Ca3Cu4Ge4 in No. 71 by r²SCAN → real part of the dielectric function at 633 nm -3.1, absorptive part ε_2 of the complex permittivity for 633 nm light 9.3
MnAgZn2 in No. 225 by r²SCAN → real part of the dielectric function at 633 nm -8.6, absorptive part ε_2 of the complex permittivity for 633 nm light 6.7
La3Pd7Ge2 in No. 139 by r²SCAN → real part of the dielectric function at 633 nm 2.7, absorptive part ε_2 of the complex permittivity for 633 nm light 18
Ru2RhAl3 in No. 65 by r²SCAN → real part of the dielectric function at 633 nm 0.03, absorptive part ε_2 of the complex permittivity for 633 nm light 6.4
Ag6InO8Cl in No. 225 by r²SCAN → real part of the dielectric function at 633 nm 7.4, absorptive part ε_2 of the complex permittivity for 633 nm light 2.1
Ca2NbPt3Si4 in No. 115 by r²SCAN → real part of the dielectric function at 633 nm 2.8, absorptive part ε_2 of the complex permittivity for 633 nm light 23
LaPdAl3 in No. 119 by r²SCAN → real part of the dielectric function at 633 nm 2.5, absorptive part ε_2 of the complex permittivity for 633 nm light 17
Sc4AuAsTe2 in No. 10 by r²SCAN → real part of the dielectric function at 633 nm 6.4, absorptive part ε_2 of the complex permittivity for 633 nm light 8.1
ZrRh2Si2 in No. 139 by r²SCAN → real part of the dielectric function at 633 nm -1.1, absorptive part ε_2 of the complex permittivity for 633 nm light 20
Sm2Tl in No. 59 by r²SCAN → real part of the dielectric function at 633 nm 1.8, absorptive part ε_2 of the complex permittivity for 633 nm light 18
Hf2IrZn in P4/mmm by r²SCAN → real part of the dielectric function at 633 nm 2.5, absorptive part ε_2 of the complex permittivity for 633 nm light 22
Ag3Al7 in P-1 by r²SCAN → real part of the dielectric function at 633 nm -31, absorptive part ε_2 of the complex permittivity for 633 nm light 27
Zr2TiNi2 in No. 71 by r²SCAN → real part of the dielectric function at 633 nm -9.0, absorptive part ε_2 of the complex permittivity for 633 nm light 22
LaOsRhB2 in No. 22 by r²SCAN → real part of the dielectric function at 633 nm 13, absorptive part ε_2 of the complex permittivity for 633 nm light 18
Tl2GaF8 in C2/m by r²SCAN → real part of the dielectric function at 633 nm 1.0, absorptive part ε_2 of the complex permittivity for 633 nm light 0.09
Cu2OSe in No. 63 by r²SCAN → real part of the dielectric function at 633 nm -4.5, absorptive part ε_2 of the complex permittivity for 633 nm light 10
HfZr2Rh2CuAl3 in No. 38 by r²SCAN → real part of the dielectric function at 633 nm 1.0, absorptive part ε_2 of the complex permittivity for 633 nm light 25
Sr2Pd2In in No. 71 by r²SCAN → real part of the dielectric function at 633 nm -5.5, absorptive part ε_2 of the complex permittivity for 633 nm light 9.3
MgAu6Ge2 in No. 12 by r²SCAN → real part of the dielectric function at 633 nm -11, absorptive part ε_2 of the complex permittivity for 633 nm light 18
La3IrGa3Ge2 in No. 189 by r²SCAN → real part of the dielectric function at 633 nm 11, absorptive part ε_2 of the complex permittivity for 633 nm light 23
Ag5Sb4 in No. 139 by r²SCAN → real part of the dielectric function at 633 nm -11, absorptive part ε_2 of the complex permittivity for 633 nm light 23
half-Heusler ScPtBi by r²SCAN → real part of the dielectric function at 633 nm 20, absorptive part ε_2 of the complex permittivity for 633 nm light 19
BaRhAg2In4 in No. 166 by r²SCAN → real part of the dielectric function at 633 nm -3.1, absorptive part ε_2 of the complex permittivity for 633 nm light 13
BaSrCaAu2 in No. 12 by r²SCAN → real part of the dielectric function at 633 nm -9.1, absorptive part ε_2 of the complex permittivity for 633 nm light 8.3
ordered Mg0.8Zn0.2Ag in No. 123 by r²SCAN → real part of the dielectric function at 633 nm -7.7, absorptive part ε_2 of the complex permittivity for 633 nm light 17
Y2Ru2Ir3B4 in No. 69 by r²SCAN → real part of the dielectric function at 633 nm 6.9, absorptive part ε_2 of the complex permittivity for 633 nm light 18
TaNiRhPd in Pmmm by r²SCAN → real part of the dielectric function at 633 nm 22, absorptive part ε_2 of the complex permittivity for 633 nm light 46
Ir2GeAs in Pmc21 by r²SCAN → real part of the dielectric function at 633 nm 12, absorptive part ε_2 of the complex permittivity for 633 nm light 15
UCo5 in No. 166 by r²SCAN → real part of the dielectric function at 633 nm -1.4, absorptive part ε_2 of the complex permittivity for 633 nm light 29
ScMgRhGa in No. 216 by r²SCAN → real part of the dielectric function at 633 nm -1.6, absorptive part ε_2 of the complex permittivity for 633 nm light 5.6
TiIrPtZn in F-43m by r²SCAN → real part of the dielectric function at 633 nm 4.9, absorptive part ε_2 of the complex permittivity for 633 nm light 22
Ba4Nb14O23 in No. 65 by r²SCAN → real part of the dielectric function at 633 nm 6.3, absorptive part ε_2 of the complex permittivity for 633 nm light 11